When Ag3IrO4 [P4122, No. 91] is calculated with HSE06, the calculated E_gap is 0.98 eV.

When HgSc2Se4 [Fd-3m] is calculated with r2SCAN+rVV10, the Hg 5d electron count per atom (filled states) is 9.9, the barycentre of the filled part of the Hg 5d band referenced to the valence band edge E_v is -6.67 eV, the Sc 3d electron count per atom (filled states) is 1.6, the Se 4p electron count per atom (filled states) is 4.8 and the barycentre of the filled part of the Se 4p band referenced to the valence band edge E_v is -2.27 eV.

When CoAu2F8 [C2/m, No. 12] is calculated with r2SCAN+U+rVV10, the Co 3d projected DOS at the Fermi level (states/eV per Co atom) is 0.035, the Au 5d projected DOS at the Fermi level (states/eV per Au atom) is 0.44 and the F 2p projected DOS at the Fermi level (states/eV per F atom) is 0.062.

We ran r²SCAN on quartz-type AlAsO4 and found that its effective mass of electrons in the (001) plane is 0.52 m_e and its electron effective mass m_e* along the c direction is 0.49 m_e.

When BaRh2Zn [R3m, No. 160] is calculated with r²SCAN, the Ba 5p electron count per atom (filled states) is 6.0, the occupied Ba 5p band centre relative to E_F is -13.70 eV, the Rh 4d electron count per atom (filled states) is 8.6, the occupied Rh 4d band centre relative to E_F is -2.20 eV, the Zn 3d electron count per atom (filled states) is 10 and the occupied Zn 3d band centre relative to E_F is -7.25 eV.

We ran r²SCAN on CuZrVS4 [Imma] and found that its calculated E_gap is 0.00 eV.

When CaAg10Zn2 [Fmmm, No. 69] is calculated with r²SCAN, the imaginary part of the dielectric constant due to interband transitions at 3 eV is 2.3 and the imaginary part of the dielectric constant due to interband transitions at 5 eV is 4.2.

We ran r²SCAN on Zr5Rh4Cu [P4/mmm, No. 123] and found that its average Bader charge of Zr is 1.52 e, its average Bader charge of Rh is -1.60 e and its average Bader charge of Cu is -1.22 e.

We ran r2SCAN+rVV10 on Sm2(Se2O5)2(SeO3) [P21/c, No. 14] and found that its average Bader volume of Sm is 14.9 Å3, its average Bader volume of Se is 15.2 Å3 and its average Bader volume of O is 14.5 Å3.

We ran r²SCAN on Ag4Al5 [Cm, No. 8] and found that its Ag 4d electron count per atom (filled states) is 9.8, its occupied Ag 4d band centre relative to E_F is -5.81 eV, its Al 3p electron count per atom (filled states) is 2.3 and its occupied Al 3p band centre relative to E_F is -4.25 eV.

When CaNb2O6 [P-31m, No. 162] is calculated with r²SCAN, the average Bader volume of Ca is 12.4 Å3, the average Bader volume of Nb is 8.9 Å3 and the average Bader volume of O is 14.9 Å3.

We ran r²SCAN on VPd9Sn2 [P4/mmm, No. 123] and found that its bulk modulus B is 171 GPa.

We ran r²SCAN on TaFe2Pd [P4/mmm, No. 123] and found that its average Bader charge of Ta is 1.15 e, its average Bader charge of Fe is -0.07 e and its average Bader charge of Pd is -1.00 e.

When Nb4CTe5 [C2/m, No. 12] is calculated with r²SCAN, the Te 5p electron count per atom (filled states) is 4.2 and the occupied Te 5p band centre relative to E_F is -3.25 eV.

We ran r2SCAN+rVV10 on CsKHg2Sb2 [P-3m1, No. 164] and found that its average Bader charge of Cs is 0.74 e, its average Bader charge of K is 0.79 e, its average Bader charge of Hg is -0.29 e and its average Bader charge of Sb is -0.47 e.

We ran r²SCAN on rhombohedral Y2Fe17 [R-3m, No. 166] and found that its electric field gradient V_zz at Y is 3.09 ×10²¹ V/m² and its Y-site field-gradient asymmetry parameter is 0.00.